[r²SCAN] LaB6 (Pm-3m), Zr_{La} defect, substituted fraction x = 1/4 (remark: doubtful: the result may have an error that comes from the set-up or the analysis): mean distance from the doped site to its 24 nearest neighbours = 3.092 Å